{"compound": "SnGeSiO₆", "space_group": "#149", "method": "r2SCAN meta-GGA", "calculated lowest direct bandgap including spin-orbit interaction [eV]": 3.15}
{"compound": "C₁₆H₉F₄IN₄O", "space_group": "#2", "method": "r²SCAN+rVV10", "magnitude of e²qQ/h at the I site [MHz]": 2168, "highest NQR transition frequency for I [MHz]": 650}
{"compound": "Mg2VO3(PO4)", "space_group": "Cm", "method": "r2SCAN meta-GGA", "volume [Å³/atom]": 11}
{"compound": "Cu4O(PO4)2", "space_group": "P-1", "method": "r²SCAN+U", "total magnetic moment per atom [Bohr magnetons per atom]": 0.0}
{"compound": "CrNb₃Te₆", "space_group": "#182", "method": "r²SCAN+rVV10", "total magnetic moment per atom [Bohr magnetons per atom]": 0.3}
{"compound": "PdAg₂Au₈", "space_group": "#12", "method": "r2SCAN meta-GGA", "average Bader volume per Pd atom [Å³]": 15.4, "average Bader volume per Ag atom [Å³]": 15.3, "average Bader volume per Au atom [Å³]": 17.9}
{"compound": "La₃Au₄Zn₇", "space_group": "#12", "method": "r2SCAN meta-GGA", "density of states at the Fermi level [per eV per atom]": 0.45}
{"compound": "C₅H₄O₃N₂", "space_group": "#36", "method": "HSE06 hybrid DFT", "calculated smallest direct band-gap energy E_g,dir [eV]": 4.54, "calculated band gap with SOC [eV]": 4.08}